Simulation summary

r²SCAN+U predicts that MnFeTi(PO4)3 [R3c] has a mh* (ab plane) of 10 m0 and a mh* (∥ c) of 2.3 m0.
r²SCAN+rVV10 predicts that C₁₂H₁₁N₃OS [P1̄] has a hole effective mass at 2° from the a axis of 9.1 m0.
r²SCAN+rVV10 predicts that C₁₁H₁₂N₂O₉ [P1̄] has a hole mass along the a-axis of 5.6 m0.
r²SCAN+rVV10 predicts that Rb3AuI2 [Immm] has a hole eff. mass (b direction) of 2.7 m0 and a hole mass along the a-axis of 3.4 m0.